Compound & Case & Method & Shortest Ni-Cl distance [Å] & Ni-O distance [Å] \\
\hline
gaseous NiCl2(OH2)⁻ & doublet, in loosely held pieces, anion of: aquadichloronickel & ωB97X-D3(BJ) & 2.153 & 3.154 \\